DFT results

When C6H6BrCdNO3 [P-1, triclinic] is calculated with r2SCAN+rVV10, the gap slope with pressure is -45.4 meV/GPa, the computed gap slope with log volume is 0.68 eV, the computed least direct gap slope with log volume is 0.68 eV and the hydrostatic bulk modulus is 15.0 GPa.
When Cu2CdO4 [I41/a, tetragonal] is calculated with DFT (r2SCAN), the gap slope with pressure is 3.8 meV/GPa, the computed gap slope with log volume is -0.55 eV, the computed least direct gap slope with log volume is -0.57 eV and the hydrostatic bulk modulus is 144 GPa.